Calculated properties

Q: What does DFT-LDA give for GaAl2N3 (space group C222, orthorhombic) (+1% biaxial strain in the (100) plane)?
A: The reciprocal of the direction-averaged inverse hole effective mass is 0.614 m₀.

Q: What does revPBE give for ScInO3 (space group R32) (-1% biaxial strain in the (0001) plane) (remark: doubtful)?
A: The reciprocal of the direction-averaged inverse hole effective mass is 1.397 m₀.

Q: What does r2SCAN meta-GGA give for Hf3SnO8 (space group Amm2, orthorhombic)?
A: The reciprocal of the direction-averaged inverse hole effective mass is 1.530 m₀.

Q: What does DFT (PBEsol) give for InGaO3 (space group R3c, rhombohedral) (-1.5% biaxial strain in the (0001) plane) (remark: doubtful)?
A: The reciprocal of the direction-averaged inverse hole effective mass is 1.429 m₀.

Q: What does r2SCAN meta-GGA give for ordered AgAl0.5Ga0.5Se2 (space group I-4, tetragonal)?
A: The reciprocal of the direction-averaged inverse hole effective mass is 0.382 m₀.

Task: estimate the DFT (PBEsol) result for K3NaCr2O8 (space group P-3m1) (+3% uniaxial strain along [0001]) (remark: doubtful).
Answer: reciprocal of the direction-averaged inverse hole effective mass 3.902 m₀

Task: estimate the DFT (PBE) result for ordered Ba2Mg0.5Zn0.5As2 (space group I222, orthorhombic) (-0.75% biaxial strain in the (001) plane) (remark: doubtful).
Answer: reciprocal of the direction-averaged inverse hole effective mass 0.367 m₀

Q: What does DFT (PBE) give for HfSi3O8 (space group C2, monoclinic) (remark: doubtful)?
A: The reciprocal of the direction-averaged inverse hole effective mass is 4.746 m₀.